Computed values

Task: estimate the r²SCAN result for Sn2Ga3CoSc3 (10-10) (space group No. 189) (12.0 Å thick film).
Answer: mean distance to the closest neighbouring atom 2.605 Å, distance between the top and bottom atomic planes of the slab 10.46 Å and shortest interatomic distance d_min 2.481 Å

Task: estimate the GGA-PBEsol result for the neutral B vacancy in HfSc2B6 (space group No. 191) (supercell size: 27 atoms).
Answer: electronic density of states near the Fermi level (within about 0.4 eV) 0.309 states/eV per atom

Q: What does r2SCAN+SOC give for a vanadium dopant on a Hf site in MoHf2Ti2C5 (space group No. 166) (1 of 8 replaced) (remark: doubtful: it includes the strain energy of another functional's geometry)?
A: The ΔE_sub is 1.43 eV.

Task: estimate the r²SCAN result for TiSi2-type Al2Ru (0 1 0) (12.0 Å thick film).
Answer: mean distance to the closest neighbouring atom 2.550 Å, distance between the top and bottom atomic planes of the slab 11.06 Å and shortest interatomic distance d_min 2.529 Å

Task: estimate the GGA-PBEsol result for the neutral In vacancy (site 3 of 3) in In8RhCa2 (space group No. 123) (supercell size: 33 atoms).
Answer: electronic density of states near the Fermi level (within about 0.4 eV) 0.428 states/eV per atom

Task: estimate the GGA-PBEsol result for SnNi6GeSe8 (space group No. 44).
Answer: electronic density of states near the Fermi level (within about 0.4 eV) 0.803 states/eV per atom, frequency of the highest optical mode at Γ in the computed cell 254.3 cm-1 and excess enthalpy over a mechanical mixture of Amm2 Ni3GeSe4 and Amm2 Ni3SnSe4 2.260 meV per atom

Q: What does HISS give for a Cd dopant on a Ga site (next to 6 Co and 2 Fe) in Ga6Co5Fe (space group No. 12) (1 of 12 replaced)?
A: The electronic density of states near the Fermi level (within about 0.4 eV) is 0.165 states/eV per atom.

Q: What does mBEEF give for a (001) film of Al2CoHf (~13 Å thick, indexed on the ordered crystal's axes)?
A: The WF is 4.11 eV.